Computed values

With r2SCAN, we obtain for Ag2GeF6 (P21/c) a single-crystal elastic constant C46 of -0.5 GPa. Calculations on TiCoRhIr (Pmmm) with r2SCAN yield a single-crystal elastic constant C11 of 344 GPa, a single-crystal elastic constant C12 of 201 GPa, a single-crystal elastic constant C13 of 198 GPa, a single-crystal elastic constant C22 of 359 GPa, a single-crystal elastic constant C23 of 159 GPa and a single-crystal elastic constant C33 of 320 GPa.